[hybrid DFT (HSE06)] tetragonal magnesium ruthenium germanide (MgRu2Ge2) (space group I4/mmm, No. 139), (100)-oriented surface, slab thickness = 8.4 Å (remark: doubtful: it includes the strain energy of another functional's geometry): E_surf = 1.8 J/m2
[DFT (r2SCAN)] monoclinic ordered In0.375Al0.625P0.75Sb0.25 (space group Cm, No. 8), neutral copper interstitial, supercell of 48 atoms (remark: doubtful: a label or description may not fit the structure that was computed): D(E) averaged from about 0.4 eV below to about 0.4 eV above EF = 0.064 states/eV per atom
[hybrid DFT (HSE06)] hexagonal niobium molybdenum carbide (Nb5MoC6) (space group P-62m, No. 189): speed of sound (longitudinal, polycrystalline) = 7.845 km/s, transverse elastic wave velocity in the polycrystal = 4.084 km/s, Debye temperature (elastic) = 608.8 K
[hybrid DFT (HSE06)] cobalt nitride (Co2N), thin (100)-oriented layer, around 8 angstroms thick, outermost cobalt swapped out for copper: D(E) averaged from about 0.2 eV below to about 0.2 eV above EF = 0.513 states/eV per atom